First-principles data

- Mg2 S4 Se1 Te1 Zn4 (space group #8): DFT-r2SCAN harmonic mean of the directional hole effective masses 0.408 mₑ, mixing energy relative to Mg2Zn4Se5Te and Mg2Zn4S5Te in the Cm structure -8.607 meV atom⁻¹